We ran GGA-PBE on HfVO4 [P-421m] (no spin) (remark: doubtful) and found that its electronic DOS in a window of about ±0.4 eV centered on the Fermi energy is 0.577 states/eV per atom.

When Ti3VO8 [Cmmm] (started as Cmmm (form 1)) is calculated with GGA-PBE (remark: doubtful), the electronic DOS in a window of about ±0.4 eV centered on the Fermi energy is 0.285 states/eV per atom and the spin polarization near E_F is 87.35 %.

We ran GGA-PBE on W3TaC2 [P63/mmc] and found that its electronic DOS in a window of about ±0.4 eV centered on the Fermi energy is 0.666 states/eV per atom.

We ran MS2 on Te2MoO9 [P4/mmm] and found that its electronic DOS in a window of about ±0.4 eV centered on the Fermi energy is 0.160 states/eV per atom.

When Sn4Cu9Ag3 [Pm] (under uniaxial strain of +4.5% in the [001] direction) is calculated with PBE+D3(BJ), the electronic DOS in a window of about ±0.4 eV centered on the Fermi energy is 0.275 states/eV per atom.

We ran r2SCAN meta-GGA on In8CuAg3 [C222] (remark: doubtful) and found that its electronic DOS in a window of about ±0.4 eV centered on the Fermi energy is 0.298 states/eV per atom.

We ran GGA-PBEsol on NbZrN2 [Pmma] and found that its electronic DOS in a window of about ±0.4 eV centered on the Fermi energy is 0.395 states/eV per atom.

When Sn3Cu2AuNi6 [P-3m1] ((0001) plane strained biaxially by +1%) is calculated with GGA-PBEsol, the electronic DOS in a window of about ±0.4 eV centered on the Fermi energy is 0.547 states/eV per atom, the energy relative to the unstrained structure is 2.677 meV atom⁻¹ and the mean in-plane normal stress in the tension-positive convention is 3.201 GPa.

We ran GGA-PBEsol on CrMoB4 [P-6m2] and found that its electronic DOS in a window of about ±0.4 eV centered on the Fermi energy is 0.328 states/eV per atom.

We ran r2SCAN meta-GGA on Ga4K4SSe7 [P3m1] and found that its electronic DOS in a window of about ±0.4 eV centered on the Fermi energy is 0.927 states/eV per atom.

When Ti2WHfO8 [Pmm2] is calculated with r2SCAN meta-GGA, the electronic DOS in a window of about ±0.4 eV centered on the Fermi energy is 0.135 states/eV per atom.

We ran r2SCAN+D3(BJ) on Mo3NbS8 [Imm2] ((010) plane strained biaxially by +0.8%) (remark: doubtful) and found that its electronic DOS in a window of about ±0.4 eV centered on the Fermi energy is 0.225 states/eV per atom.

When NbSi6C7 [R3m] ((0001) plane strained biaxially by +1%) is calculated with GFN1-xTB (tight binding), the electronic DOS in a window of about ±0.4 eV centered on the Fermi energy is 0.235 states/eV per atom.

We ran DFT-LDA on Pt2Sn2SSe7 [P3m1] and found that its electronic DOS in a window of about ±0.4 eV centered on the Fermi energy is 0.185 states/eV per atom.

We ran GGA-PBE on Ta4Fe2S5Se5 [Cm] (spin-unpolarized) and found that its electronic DOS in a window of about ±0.4 eV centered on the Fermi energy is 0.411 states/eV per atom.

We ran r2SCAN meta-GGA on Li9Ge4 [P63/mmc] and found that its electronic DOS in a window of about ±0.4 eV centered on the Fermi energy is 0.195 states/eV per atom.

We ran DFT-LDA on Al8Mn4Hf [I4/mmm] (sheared by +2.25% between the [110] and [001] axes) and found that its electronic DOS in a window of about ±0.4 eV centered on the Fermi energy is 0.675 states/eV per atom.

When TlFe3Te3 [P63/m] is calculated with WC, the electronic DOS in a window of about ±0.4 eV centered on the Fermi energy is 0.677 states/eV per atom, the spin polarization near E_F is 34.19 % and the maximum spin magnetic moment on a single atom is 2.033 Bohr magnetons.

When Al5InN5Sb [P3m1] ((0001) plane strained biaxially by +1%) is calculated with GGA-PBEsol (remark: doubtful), the electronic DOS in a window of about ±0.4 eV centered on the Fermi energy is 0.134 states/eV per atom.

We ran revPBE on Ni2IrTiSi8 [Cmmm] and found that its electronic DOS in a window of about ±0.4 eV centered on the Fermi energy is 0.330 states/eV per atom.

We ran r2SCAN+D3(BJ) on InB2N3 [R32] and found that its electronic DOS in a window of about ±0.4 eV centered on the Fermi energy is 0.260 states/eV per atom.

When Al5Co4NbTi2 [Pm] ((100) plane strained biaxially by -2.25%) is calculated with GGA-PBEsol, the electronic DOS in a window of about ±0.4 eV centered on the Fermi energy is 0.765 states/eV per atom, the energy relative to the unstrained structure is 11.80 meV atom⁻¹ and the mean in-plane normal stress in the tension-positive convention is -6.510 GPa.

We ran GGA-PBE on Al5Ni2Rh5Ti2 [P4mm] and found that its electronic DOS in a window of about ±0.4 eV centered on the Fermi energy is 0.583 states/eV per atom.

We ran DFT-LDA on Si2CGe [Cm] (under uniaxial strain of +1.2% in the [100] direction) and found that its electronic DOS in a window of about ±0.4 eV centered on the Fermi energy is 0.145 states/eV per atom, its energy relative to the unstrained structure is 1.491 meV atom⁻¹ and its uniaxial stress (tension positive) is 2.602 GPa.